Computed values

formula & case & theory & remark & double acceptor level (2−/−) below E$_c$ [eV] & double acceptor level (2−/−) above E$_v$ [eV] \\
\hline
O at an interstitial site in low-density amorphous InGaZnO$_4$, ρ = 5.53 g cm⁻³ & peroxide-type site, coordination in charge state 0: O_a (Ga 1.87 Å, Zn 1.95 Å), O_b (Zn 1.96 Å, Zn 2.19 Å) & DD-PBE0 & a learned potential made the glass; not checked against measurements, and a related check on crystals missed; a single hole may be bound too weakly; one site in one model & 1.34 & 2.38 \\